Calculated properties

hcp Tm (P63/mmc) by vdW-DF3-opt2 (remark: 4f moments left out) => spin moment at the Tm site 0.00 μB; vs expt.: ordered moment = 7 μB (hexagonal, for Tm, neutron diffraction)